Simulation summary

Au<sub>2</sub>PdSb<sub>2</sub>Sn<sub>2</sub> (space group C2/m, No. 12), (010)-oriented surface, 10.6 Å film
functional: DFT (r2SCAN)
average nearest-neighbor distance: 2.701 angstrom
separation of the film's two opposite outermost atomic planes: 8.803 angstrom
closest atom–atom distance: 2.650 angstrom

2H-CuO<sub>2</sub>Y (space group P6<sub>3</sub>/mmc, No. 194), (11-20)-oriented surface, 7.0 Å film
functional: hybrid DFT (HSE06)
average nearest-neighbor distance: 1.895 angstrom
separation of the film's two opposite outermost atomic planes: 5.171 angstrom
closest atom–atom distance: 1.800 angstrom

Ca<sub>5</sub>Pb<sub>3</sub>Zn (space group P6<sub>3</sub>/mcm, No. 193), (11-20)-oriented surface, 9.4 Å film
functional: DFT (r2SCAN)
average nearest-neighbor distance: 3.101 angstrom
separation of the film's two opposite outermost atomic planes: 8.988 angstrom
closest atom–atom distance: 2.501 angstrom

Sr3SeTe2 (space group Immm), (010) surface, 13.0 Å film
functional: hybrid DFT (HSE06)
average nearest-neighbor distance: 3.205 angstrom
separation of the film's two opposite outermost atomic planes: 10.13 angstrom
closest atom–atom distance: 3.127 angstrom

CoIrSc<sub>2</sub> (space group Fm-3m, No. 225), (110)-oriented surface, 11.1 Å film
functional: DFT (r2SCAN)
average nearest-neighbor distance: 2.711 angstrom
separation of the film's two opposite outermost atomic planes: 9.071 angstrom
closest atom–atom distance: 2.644 angstrom

In5PAs2Sb2 (space group Imm2), (100) surface, 6.6 Å film
functional: DFT (r2SCAN)
average nearest-neighbor distance: 2.642 angstrom
separation of the film's two opposite outermost atomic planes: 5.108 angstrom
closest atom–atom distance: 2.525 angstrom

BaGaPd<sub>2</sub> (space group P6<sub>3</sub>/mmc, No. 194), (11-20)-oriented surface, 8.8 Å film
functional: DFT (r2SCAN)
average nearest-neighbor distance: 2.715 angstrom
separation of the film's two opposite outermost atomic planes: 7.227 angstrom
closest atom–atom distance: 2.525 angstrom

B<sub>2</sub>CaPt<sub>6</sub> (space group P6/mmm, No. 191), (10-11)-oriented surface, 7.2 Å film
functional: DFT (r2SCAN)
average nearest-neighbor distance: 2.218 angstrom
separation of the film's two opposite outermost atomic planes: 5.402 angstrom
closest atom–atom distance: 2.085 angstrom

CaSnF6 (space group Fm-3m), (001) surface, 12.7 Å film
functional: hybrid DFT (HSE06)
average nearest-neighbor distance: 2.001 angstrom
separation of the film's two opposite outermost atomic planes: 12.42 angstrom
closest atom–atom distance: 1.910 angstrom

Ge<sub>2</sub>SSb<sub>4</sub>Te<sub>7</sub> (space group Pm, No. 6), isolated sheet, 1 layer
functional: r2SCAN+rVV10
average nearest-neighbor distance: 2.876 angstrom
height difference Δz between the highest and lowest atoms: 11.18 angstrom
lattice parameter a: 4.171 angstrom
unit cell dimension b: 7.213 angstrom

Fe<sub>3</sub>Mn (space group P4/mmm, No. 123), (110)-oriented surface, 3.9 Å film
functional: DFT (PBEsol)
average nearest-neighbor distance: 2.415 angstrom
separation of the film's two opposite outermost atomic planes: 3.563 angstrom
closest atom–atom distance: 2.359 angstrom

CoFe<sub>3</sub>MnNi (space group P4mm, No. 99), (110)-oriented surface, 6.9 Å film
functional: DFT (PBEsol)
remark: doubtful
average nearest-neighbor distance: 2.401 angstrom
separation of the film's two opposite outermost atomic planes: 5.415 angstrom
closest atom–atom distance: 2.334 angstrom

HfNb<sub>2</sub>Sn (space group P2<sub>1</sub>/m, No. 11), (010)-oriented surface, 7.2 Å film
functional: DFT (r2SCAN)
average nearest-neighbor distance: 2.798 angstrom
separation of the film's two opposite outermost atomic planes: 6.257 angstrom
closest atom–atom distance: 2.742 angstrom

As<sub>2</sub>MgNi<sub>4</sub> (space group P4<sub>2</sub>/mnm, No. 136), (001)-oriented surface, 3.7 Å film
functional: DFT (r2SCAN)
average nearest-neighbor distance: 2.312 angstrom
separation of the film's two opposite outermost atomic planes: 2.433 angstrom
closest atom–atom distance: 2.262 angstrom

Ba<sub>3</sub>Sr<sub>4</sub> (space group I4/mmm, No. 139), (101)-oriented surface, 14.2 Å film
functional: DFT (r2SCAN)
average nearest-neighbor distance: 4.227 angstrom
separation of the film's two opposite outermost atomic planes: 13.84 angstrom
closest atom–atom distance: 4.110 angstrom

BO<sub>2</sub>SeY (space group Cmc2<sub>1</sub>, No. 36), (100)-oriented surface, 8.4 Å film
functional: hybrid DFT (HSE06)
average nearest-neighbor distance: 1.823 angstrom
separation of the film's two opposite outermost atomic planes: 6.304 angstrom
closest atom–atom distance: 1.319 angstrom

CsLiPbSe<sub>2</sub> (space group C2/m, No. 12), (010)-oriented surface, 9.0 Å film
functional: hybrid DFT (HSE06)
average nearest-neighbor distance: 2.782 angstrom
separation of the film's two opposite outermost atomic planes: 7.247 angstrom
closest atom–atom distance: 2.485 angstrom

Hf<sub>2</sub>N<sub>4</sub>NbTi (space group I-4m2, No. 119), (100)-oriented surface, 8.8 Å film
functional: DFT (r2SCAN)
average nearest-neighbor distance: 2.162 angstrom
separation of the film's two opposite outermost atomic planes: 7.070 angstrom
closest atom–atom distance: 2.106 angstrom

InAu2SbBi2, (11-20) film, about 9 Å thick (on the ordered crystal's own axes), with Al for the outermost In
functional: DFT (PBEsol)
average nearest-neighbor distance: 2.736 angstrom
height difference Δz between the highest and lowest atoms: 7.605 angstrom
substituent–host nearest-neighbor distance in the film: 2.530 angstrom

BiSc<sub>5</sub> (space group Cmmm, No. 65), (100)-oriented surface, 8.9 Å film
functional: DFT (r2SCAN)
average nearest-neighbor distance: 3.114 angstrom
separation of the film's two opposite outermost atomic planes: 6.776 angstrom
closest atom–atom distance: 3.047 angstrom

Bi<sub>2</sub>MgSn (space group I-42d, No. 122), (110)-oriented surface, 14.2 Å film
functional: DFT (r2SCAN)
average nearest-neighbor distance: 2.881 angstrom
separation of the film's two opposite outermost atomic planes: 12.87 angstrom
closest atom–atom distance: 2.809 angstrom

W2ReS5Se (space group Cm, #8), 2D form, 2 layers
functional: r2SCAN+D3(BJ)
average nearest-neighbor distance: 2.397 angstrom
height difference Δz between the highest and lowest atoms: 9.445 angstrom
average interlayer spacing: 6.221 angstrom

GeHgK<sub>2</sub>Se<sub>4</sub> (space group I-42m, No. 121), (100)-oriented surface, 4.0 Å film
functional: hybrid DFT (HSE06)
average nearest-neighbor distance: 2.677 angstrom
separation of the film's two opposite outermost atomic planes: 2.472 angstrom
closest atom–atom distance: 2.388 angstrom

Ta5Sb4 (space group I4/m), (001) surface, 7.0 Å film
functional: DFT (r2SCAN)
average nearest-neighbor distance: 2.764 angstrom
separation of the film's two opposite outermost atomic planes: 6.085 angstrom
closest atom–atom distance: 2.747 angstrom